Calculated properties

r2SCAN+rVV10//rev-vdW-DF2 gives the reaction Ir(C2H4)2(acac)* + O* → Ir(CH3C(O)CC(CH3)O)(C2H4)2* + OH* on Ir(111) (acac: acetylacetonate) (remark: this method puts whole depositions too far uphill) a ΔE_rxn (species adsorbed separately) of -0.22 eV. RPBE//rev-vdW-DF2 gives the reaction Ru(CH2C(CH)CH2)* → Ru* + CH2C(CH)CH2* on Ru(10-11) (remark: this method puts whole depositions too far uphill) a ΔE_rxn (species adsorbed separately) of 0.12 eV. rev-vdW-DF2 predicts that the reaction Mo(OH)F4* → MoF4* + OH* on Mo(110) (remark: this method puts whole depositions too far uphill) has a ΔE_rxn (species adsorbed separately) of -0.52 eV. r2SCAN+rVV10 gives the reaction [C2H2N3]* + Mo(CO)6 → [C2H2N3]Mo(CO)5* + CO at a full inhibitor layer of 1,2,4-triazole (bound by triazole + OH* → C2H2N3* + H2O; 3.4 per nm²) on amorphous SiO2 with 4.1 OH per nm² (1.45 nm² cell) (remark: not checked against measurements; one patch of a glass that a learned potential made; the slab has a lower form) an adsorbed-product state energy with respect to the isolated reactants of 0.02 eV and a reaction energy from the separated reactants to the separated products of 0.21 eV. r2SCAN+rVV10 gives the etch step (*Si)SiCl3 → *SiCl + SiCl2(g) (SiCl2 leaving; once the site has reacted with 2 Cl2; Ge in place of one of the site's Si neighbours) on Si(100)-(2×1), with one Cl on each dimer atom (1.18 nm² cell) (remark: not checked against measurements; includes the strain of a crowded layer) a reaction energy to separated products at the most favorable site found of 0.80 eV and a reaction energy with the products still adsorbed of 0.69 eV.